Calculated properties

compound & system & functional & remark & result \\
\hline
clean (0001) facet of Ru & reaction HfCp(NMe2)3 → C11H22HfN3* + H* (by C-H scission; HfCp(NMe2)3 = (cyclopentadienyl)tris(dimethylamido)hafnium) at a full inhibitor layer of HCOOH (bound by HCOOH → CHO2* + ½ H2; 7.6 per nm²), 1.57 nm² slab cell, gas phase at 10 Pa & transition-state theory on r2SCAN+rVV10 & not checked against measurements; a product has no bond to the surface, and might desorb; an unconfirmed saddle; the inhibitors move aside, over an unknown barrier; with estimated vibrations & log10(k_−1/s⁻¹) for the reverse step at 250 °C 12.9 \\
clean (110) facet of W & reaction [C4H10N]* + MoCl5 → Cl* + [C4H10N]MoCl4* at a full inhibitor layer of butylamine (bound by BuNH2 → C4H10N* + ½ H2; 6.1 per nm²), less one molecule per cell,, 1.48 nm² slab cell, gas phase at 10 Pa & transition-state theory on optB88-vdW//r2SCAN+rVV10 & not checked against measurements; from a constrained structure, not a true saddle; the rate leaves out the wait in a deeper state, so may be far too fast; the top may be a constrained point on the way into the layer; with estimated vibrations & log10(k_−1/s⁻¹) for the reverse step at 400 °C -0.3; base-10 logarithm of the reactive sticking coefficient, 400 °C -0.2 \\
clean (110) facet of Mo & reaction MoO2Br2 → MoO2Br* + Br* at a full inhibitor layer of bis(dimethylamino)dimethylsilane (bound by SiMe2(NMe2)2 → SiC6H17N2* + ½ H2; 2.0 per nm²), less one molecule per cell,, 1.54 nm² slab cell, gas phase at 10 Pa & transition-state theory on rev-vdW-DF2//r2SCAN+rVV10 & not checked against measurements; an unconfirmed saddle; other bonds change too; with estimated vibrations & log10(k_−1/s⁻¹) for the reverse step at 400 °C 8.3 \\
hydroxylated monoclinic ZrO2(-111), with 4.5 bridging OH per nm² & reaction [C2H5O]* + Hf(NMe2)4 → NMe2* + [C2H5O]Hf(NMe2)3 (Hf(NMe2)4 = tetrakis(dimethylamido)hafnium) at a full inhibitor layer of ethanol (bound by EtOH + OH* → C2H5O* + H2O; 4.5 per nm²), 1.33 nm² cell, gas at 10 Pa & transition-state theory on rev-vdW-DF2//r2SCAN+rVV10 & not checked against measurements; from a constrained structure, not a true saddle; other bonds change too; with estimated vibrations & log10(k_−1/s⁻¹) for the reverse step at 250 °C 4.8 \\
amorphous Si$_{3}$N$_{4}$, surface groups: 4.3 NH$_{2}$/nm² + 4.3 NH/nm² & reaction C3H8Cl2NSi* + H* → C3H9Cl2NSi at a full inhibitor layer of trichloro(propyl)silane (bound by Si(nPr)Cl3 + H* → SiC3H7Cl2* + HCl; 2.6 per nm²), 1.16 nm² supercell & transition-state theory on optB88-vdW//r2SCAN+rVV10 & r2SCAN+rVV10 missed its lab check on layers' densities and losses; its edge-sharing tetrahedra may be unusually reactive; one patch of a glass that a learned potential made; other bonds change too; the slab has a lower form & log10(k_−1/s⁻¹) for the reverse step at 250 °C 6.1; E$_{a}$ for desorption of the gaseous product (Arrhenius, 250 °C) 1.07 eV; log10(k$_{des}$/s⁻¹) of the gaseous product at 250 °C 7.9 \\
TiN(100) (clean surface) & reaction MoCl5 → MoCl4* + Cl* at a full inhibitor layer of 1-hexyne (bound by BuCCH → C6H9* + ½ H2; 5.6 per nm²), less one molecule per cell,, 1.78 nm² slab cell, gas phase at 10 Pa & transition-state theory on r2SCAN+rVV10 & not checked against measurements; from a constrained structure, not a true saddle; other bonds change too; the inhibitors move aside, over an unknown barrier; the top may be a constrained point on the way into the layer; with estimated vibrations & log10(k_−1/s⁻¹) for the reverse step at 400 °C -7.7 \\
amorphous SiO2 with 4.1 OH per nm² & reaction Ru(acac)2(CO)2 → Ru(acac)2(CO)* + CO (Ru(acac)2(CO)2 = bis(acetylacetonato)dicarbonylruthenium) at a full inhibitor layer of acetic acid (bound by AcOH + OH* → C2H3O2* + H2O; 3.4 per nm²), 1.45 nm² cell, gas at 10 Pa & transition-state theory on r2SCAN+rVV10 & not checked against measurements; an unconfirmed saddle; one patch of a glass that a learned potential made; the slab has a lower form; with estimated vibrations & log10(k_−1/s⁻¹) for the reverse step at 250 °C 11.1; base-10 logarithm of the reactive sticking coefficient, 250 °C -19.8 \\
amorphous Ta$_{2}$O$_{5}$ film surface with an areal OH density of 4.7/nm² & reaction O-H* + MoO2Br2 → O-MoO2Br* + HBr, 1.27 nm² slab cell, gas phase at 10 Pa & transition-state theory on r2SCAN+rVV10 & this method missed its lab check on sticking probabilities; a lower path may exist; one patch of a glass that a learned potential made; the product isn't quite the equation's; the slab has a lower form; with estimated vibrations & log10(k_−1/s⁻¹) for the reverse step at 250 °C 11.2 \\
bare Cu(111) & reaction Ru(EtCp)2 → C14H17Ru* + H* (by C-H scission; Ru(EtCp)2 = bis(ethylcyclopentadienyl)ruthenium) at a full inhibitor layer of methanethiol (bound by MeSH → CH3S* + ½ H2; 6.1 per nm²), 1.48 nm² cell, gas at 10 Pa & transition-state theory on r2SCAN+rVV10 & not checked against measurements; a surface atom is drawn up, over an unknown barrier; an unconfirmed saddle; with estimated vibrations & log10(k_−1/s⁻¹) for the reverse step at 250 °C 6.5 \\
amorphous HfO$_{2}$ film surface with an areal OH density of 6.7/nm² & reaction O-H* + Hf(NMe2)4 → O-Hf(NMe2)3* + HNMe2 (Hf(NMe2)4 = tetrakis(dimethylamido)hafnium), 1.19 nm² slab cell, gas phase at 10 Pa & transition-state theory on ωB97M-V//r2SCAN+rVV10 & r2SCAN+rVV10 missed its lab check on sticking probabilities; a lower path may exist; one patch of a glass that a learned potential made; with estimated vibrations & log10(k_−1/s⁻¹) for the reverse step at 250 °C 1.2; base-10 logarithm of the reactive sticking coefficient, 250 °C 0.0 \\
4H-SiC(0001) with each outermost Si atom capped by a single OH & reaction O-H* + MoOCl4 → O-MoOCl3* + HCl, 0.98 nm² slab cell, gas phase at 10 Pa & transition-state theory on HSE06-D3(BJ)//r2SCAN+rVV10 & r2SCAN+rVV10 missed its lab check on sticking probabilities; a higher saddle may lie on the way; on the hexagonally stacked one of this polytype's two terraces & log10(k_−1/s⁻¹) for the reverse step at 250 °C 9.1; base-10 logarithm of the reactive sticking coefficient, 250 °C -10.5 \\
disordered RuO$_{2}$/Ru(0001) with 3.8 OH nm⁻², a stand-in for ruthenium's native oxide & reaction O-H* + Hf(NMe2)4 → O-Hf(NMe2)3* + HNMe2 (Hf(NMe2)4 = tetrakis(dimethylamido)hafnium), 1.57 nm² slab cell, gas phase at 10 Pa & transition-state theory on r2SCAN+rVV10 & this method missed its lab check on sticking probabilities; one patch of a glass that a learned potential made & log10(k_−1/s⁻¹) for the reverse step at 250 °C 10.3; base-10 logarithm of the reactive sticking coefficient, 250 °C 0.0 \\